Computed values

Al1 Ga1 In2 O6 (space group R3) was studied in GGA-PBE, where its computed band gap equals 1.97 eV.

Within GGA-PBEsol, Al1 B2 Ga1 N4 (space group P-42m) (remark: doubtful) is found to have a hole mass (harmonic mean over directions) of 0.649 m_e.

Within PBE+U, Ag1 Cr1 F6 Ni1 (space group C2/c) is found to have a largest spin moment on one atom of 2.900 μB.

Within PBE+U, Pb2ZrTiO6 (space group Pmm2) is found to have a computed smallest direct gap of 2.589 eV.

Sn2S3Se (space group P3m1) was studied in LDA (remark: doubtful: it includes the strain energy of another functional's geometry), where its formation energy equals -0.46 eV/atom.

Cr1 N4 Ti3 (space group C2/m) was studied in GGA-PBE, where its magnetic moment equals 0.14 μB/atom.

Al1 Ga3 O6 (space group Cm) (+0.75% strain applied along the [001] axis) was studied in GFN1-xTB (tight binding), where its volume equals 11.1 Å³/atom.

Ge7 Pb1 (space group Pmm2) was studied in PBEsol+D3(BJ), where its formation energy equals 0.13 eV/atom.

N5 Nb2 Ta2 Ti1 (space group C2/m) was studied in SevenNet-l3i5 (machine-learned potential), where its bulk modulus equals 309 GPa.

Zn2SnGeO6 (space group R3) was studied in MACE-MPA-0 (machine-learned potential), where its lowest optical phonon at the zone centre (negative if imaginary) equals 103.6 cm⁻¹.

Within rSCAN, an isolated sheet of Pt1 S2 is found to have an electron affinity of 4.71 eV.

Within rev-vdW-DF2, Hf1 Pd1 Te4 (space group P2/m) is found to have a lattice constant a of 6.170 Å, a lattice constant b of 4.023 Å, a lattice constant c of 6.711 Å, a density of 7.928 g/cm³, a mean distance to the nearest neighbour of 2.786 Å and a β of the conventional cell of 91.07 °.

Within GGA-PBEsol, Al1 In1 P1 Sb1 (space group P3m1) ((11-20) in-plane biaxial strain of +0.75%) is found to have a lattice constant a of 4.266 Å, a lattice constant c of 7.019 Å, a density of 4.449 g/cm³, a mean distance to the nearest neighbour of 2.499 Å, a shortest distance from Sb to its first shell of neighbours of 2.641 Å and a longest distance from Sb to its first shell of neighbours of 2.830 Å.

Al8 Ba1 Zr1 (space group C2/m) was studied in r²SCAN, where its volume equals 20.7 Å³/atom.

Ge1 O2 Pd1 (space group R-3m) ((0001) in-plane biaxial strain of -2.4%) was studied in r²SCAN, where its density of states within about 0.2 eV of the Fermi level equals 0.653 states/eV per atom and its mean Fermi velocity equals 2.164 10⁵ m/s.

Within LDA, Mg2 S1 Se1 (space group P4/mmm) (-0.75% strain applied along the [110] axis) is found to have an electron effective mass of 0.31 m_e.